| Crystal | Space group | System | Method | Remark | Result |
|---|---|---|---|---|---|
| amorphous In-Ga-Zn-O (In:Ga:Zn = 4:1:1) | - | O atom (bonded to 3 In, 1 Ga and 1 Zn; to 3 In and 1 Zn without the defect; 3.27 Å from the defect) at interstitial H (charge +1; as a hydroxyl; nearest metals Ga at 2.7 Å, In at 2.7 Å, In at 2.8 Å, In at 2.9 Å and In at 3.0 Å) | LAK on r²SCAN geometries | such values missed their lab check; a learned potential made the glass; includes a lasting rearrangement of the glass | quadrupole coupling C_Q of ¹⁷O 2.91 MHz |
| Si3Ge (P-4m2) with O on 2.08% of the Si sites (7.5×10²⁰ cm⁻³) | - | ordered alloy, periodic array of neutral dopants, site beside 2 Si and 2 Ge, at the undoped r2SCAN lattice, site symmetry mm2, no spin-orbit coupling | r2SCAN | not checked against measurements; the valence band edge is ill-defined | shift on doping of the lowest level into which the valence band edge splits -0.244 eV; spectral weight of the lowest level into which the valence band edge splits 24 %; shift on doping of the second-lowest level into which the valence band edge splits -0.171 eV; spectral weight of the second-lowest level into which the valence band edge splits 43 %; shift on doping of the third-lowest level into which the valence band edge splits 0.473 eV; spectral weight of the third-lowest level into which the valence band edge splits 20 % |
| iridium | Fm-3m | C-F pair (interstitial C and F off-centre on a vacant Ir site), 108-site supercell, 3.89 Å apart, sharing no host neighbours, C beside 6 Ir, F beside 3 Ir | PBEsol on rescaled r²SCAN geometries | not checked against measurements; may include binding to the vacancy beside F; the interaction reaches far, so further shells and periodic images may matter | binding energy (positive if they attract) 0.427 eV |
| Ge$_{4}$SeS$_{3}$ | P-1 | Si atom occupying a Ge lattice site, an ordered alloy, on the 2i site with 3 S neighbours at a mean 2.44 Å, with the pure elements as reservoirs | r²SCAN+rVV10 with HSE06 band edges | not checked against measurements | formation energy with Fermi level in mid gap 0.35 eV; most stable charge with Fermi level in mid gap 0.00 e |
| one Br atom on free-standing single-layer 1H-WS$_{2}$ with an opposite-face S divacancy of minimal separation | - | - | transition-state theory on r²SCAN+rVV10 | not checked against measurements; bonds of the sheet break open; new bonds form within the sheet; an electronic state is unsure; the atom probably desorbs more easily than it passes; rough, by a factor of ten or more; no tunnelling | log10 of the rate of crossing the barrier through the sheet in s⁻¹ (from where it lands, 25 °C) -67.8; log10 of the prefactor for crossing the barrier through the sheet in s⁻¹ (from where it lands, 25 °C) 12.4; log10 of the rate of crossing the barrier through the sheet in s⁻¹ (from where it lands, 400 °C) -23.1; log10 of the prefactor for crossing the barrier through the sheet in s⁻¹ (from where it lands, 400 °C) 12.4 |
| clean GaAs(001)-c(4×4)β, strained by −3.0% in its plane | - | neutral Zn atom on Ga's site, 1.20 nm² cell | HSE06-D3(BJ)//r²SCAN+rVV10 | r2SCAN+rVV10 missed its lab check; its electronic state is in doubt | segregation energy from the ninth atomic layer to the third atomic layer (negative if favourable) -0.02 eV; segregation energy from the ninth atomic layer to the fifth atomic layer (negative if favourable) -0.01 eV; segregation energy from the ninth atomic layer to the seventh atomic layer (negative if favourable) -0.02 eV |
| α-cristobalite SiO$_{2}$(101) terminated by 4.9 non-geminal single silanol groups per nm² | - | reaction O-H* + FeCp2 → O-Fe(C5H5)* + CpH (first ligand exchange), 1.63 nm² cell | r²SCAN+rVV10 | a structure isn't fully relaxed; its electronic state is in doubt | zero-point correction to the activation barrier (from the adsorbed state) -0.19 eV; zero-point correction to the transition-state energy (relative to the separated reactants) -0.17 eV |
| Ga-Zn-O in the amorphous phase (Ga:Zn at. ratio 5:1) | - | Ga atom (bonded to 4 O at 1.81 to 1.86 Å) (the 2nd highest in coupling of 3 such), defect-free, quenched sample 8 | HSE06 on r²SCAN geometries | such values missed their lab check; a learned potential made the glass | quadrupole coupling C_Q of ⁷¹Ga 10.5 MHz |
| Zr in place of one W atom 1.2 Å below the Si-terminated tetragonal WSi2(112) surface | - | - | RPBE on rescaled rev-vdW-DF2 geometries | the same calculation in rev-vdW-DF2 missed its lab check on pure metals | substitution energy (Zr taken from solid Zr, W returned to solid W) -0.36 eV; segregation energy (from the like site 5.1 Å deep, negative if this site is favored) -0.75 eV |
| β-Si3N4(0001) with 6.0 NH2 and 6.0 NH per nm² | - | band of the antisymmetric N-H stretch of weakly hydrogen-bonded NH2 bonded to Si (3 modes per cell) at the reacting site before the step N-H* + Si(nPr)(OMe)3 → N-Si(nPr)(OMe)2* + MeOH, 1.5 nm² cell | PBEsol | not checked against measurements | infrared intensity (per cell, field normal to the surface) 23 km/mol |
| AlTi$_{2}$N | P6$_{3}$/mmc | F in an interstitial position, most stable site, F next to 3 Al and 2 Ti, F taken from HF with release of H2 | RPBE on rescaled r²SCAN geometries | not checked against measurements | solution energy (without zero-point energy) 0.66 eV; solution energy (with zero-point energy from r2SCAN) 0.60 eV |
| F-modified Si(100) (16.9 F atoms/nm² added to the clean p(2×2) buckled-dimer surface) | - | recoil ejection of F from the surface, kick along the outward normal to the F atom, which has 1 F-Si bond to the surface and is outermost, 1.18 nm² cell at 0 K | r²SCAN+rVV10 on r²SCAN geometries | the same calculation in r2SCAN missed its lab check on differences between elements' cohesive energies | frozen-atom removal energy (to take neutral F far away with every atom frozen) 6.75 eV |